According to r2SCAN+rVV10, a cluster of 5 rhenium atoms on the otherwise adsorbate-free (110) face of rutile TiO₂ (putative global minimum, unreacted with the surface) (remark: this method missed its lab check; depends on the slab's thickness) has an energy per atom relative to the bulk metal of 2.77 eV, a binding energy per atom against free atoms (positive if bound) of 5.19 eV and an energy to split into adsorbed clusters of 3 and 2 atoms of 3.20 eV. According to rev-vdW-DF2, Re_2 on single-layer WS₂ (putative global minimum, unreacted with the surface) (remark: the same calculation in r2SCAN+rVV10 missed its lab check; rests on an intact structure that is metastable against reacting with the surface) has an energy per atom relative to the bulk metal of 4.92 eV and a binding energy per atom against free atoms (positive if bound) of 3.16 eV. At the rev-vdW-DF2 level, SiO₂(101)-supported Nb_2 (α-cristobalite phase, 2.4 –OSiMe3 and 2.4 –OH per nm² of surface) (putative global minimum, unreacted with the surface) (remark: the same calculation in r2SCAN+rVV10 missed its lab check; may include a change of the surface itself; an atom lies within the surface; rests on an intact structure that is metastable against reacting with the surface; the flat form isn't level) shows an energy per atom relative to the bulk metal of 4.17 eV. At the r2SCAN+rVV10 level, Au_6/β-Si₃N₄(101̄0) with surface NH₂ and NH densities of 4.5 and 4.5 nm⁻², respectively (putative global minimum, unreacted with the surface) (remark: this method missed its lab check) shows an energy per atom relative to the bulk metal of 1.05 eV, a binding energy per atom against free atoms (positive if bound) of 2.77 eV, an energy to split into adsorbed clusters of 4 and 2 atoms of 0.33 eV and an energy to split into adsorbed clusters of 3 and 3 atoms of 1.53 eV. According to PBEsol, a 4-atom Pd cluster on Si(111), with one CH3 on each top Si atom (lowest form found, unreacted with the surface) (remark: the same calculation in r2SCAN+rVV10 missed its lab check; an atom lies within the surface; the lowest form lies wholly beneath the top layer; the flat form isn't level) has an energy per atom relative to the bulk metal of 0.23 eV and a binding energy per atom against free atoms (positive if bound) of 4.22 eV. At the rev-vdW-DF2 level, Rh_4 cluster on the clean m-ZrO₂(1̄11) surface (putative global minimum, unreacted with the surface) (remark: the same calculation in r2SCAN+rVV10 missed its lab check) shows an energy per atom relative to the bulk metal of 2.05 eV, a binding energy per atom against free atoms (positive if bound) of 4.06 eV and an energy to split into adsorbed clusters of 2 and 2 atoms of 1.55 eV. At the RPBE level, a 4-atom Zn cluster on bare TiN(100) (lowest form found, unreacted with the surface) (remark: the same calculation in r2SCAN+rVV10 missed its lab check; the program warned about an electronic state) shows an energy per atom relative to the bulk metal of 0.59 eV, a binding energy per atom against free atoms (positive if bound) of 0.15 eV and an energy to split into adsorbed clusters of 2 and 2 atoms of 0.40 eV. According to RPBE, a 2-atom Zn cluster on bare C54-TiSi₂(001) (best structure found, including reacted configurations) (remark: the same calculation in r2SCAN+rVV10 missed its lab check; it reacts with the surface, and a lower structure may well be missing; the thin slab distorts; the surface is metastable, as it has a lower form) has an energy per atom relative to the bulk metal of 0.33 eV and a binding energy per atom against free atoms (positive if bound) of 0.41 eV. According to PBEsol, an adsorbed 2-atom Re cluster on hydroxylated monoclinic-phase HfO₂(1̄11) carrying 2.3 terminal and 2.3 bridging OH per nm² (best structure found, including reacted configurations) (remark: the same calculation in r2SCAN+rVV10 missed its lab check; it reacts with the surface, and a lower structure may well be missing) has an energy per atom relative to the bulk metal of 4.23 eV and a binding energy per atom against free atoms (positive if bound) of 4.56 eV.